DFT results

Within PBEsol (partly with r2SCAN force constants) + T-matrix, the Zr(C) defect in 3C-carborundum (F-43m) (relaxed off-site Zr, interstitial–vacancy-like configuration, defect charge +2) (remark: not checked against measurements; the defect's scattering is probably a little low; a weak resonance can come from the cell's size; from a small supercell, whose images affect the defect strongly) is found to have a resonant phonon-scattering frequency of 4.7 THz.